Simulation summary

Compound, Space group, Theory, Result
MnAu4Al2, I4/mmm, r²SCAN, mean Bader basin volume (Mn) 10.7 Å³; mean Bader basin volume (Au) 24.4 Å³; mean Bader basin volume (Al) 6.7 Å³
WOBr4, "I4, #79", r2SCAN+rVV10, mean Bader charge (W) 2.43 e; mean Bader charge (O) -1.01 e; mean Bader charge (Br) -0.35 e
KVI4, "P-1, #2", r2SCAN+U+rVV10, hole density of states mass 2.0 m_e; effective density of valence states at 300 K 6.9e+19 per cm³; distance to the next valence band of its spin 0.07 eV
HfZrRh2Cu2In2, "P-4m2, #115", r²SCAN, interband ε2 (0.5 eV) 35; interband ε2 (0.75 eV) 8.4; interband ε2 (1 eV) 16; interband ε2 (1.25 eV) 41; interband ε2 (1.5 eV) 18; interband ε2 (2 eV) 9.4